Calculated properties

compound	space group	case	method	energy relative to the unstrained cell [meV/atom]	shear stress [GPa]
In₃Rh₄Sc	R3̄m, rhombohedral	+4.5% shear strain between [1-100] and [0001]	HSEsol	7.775	3.519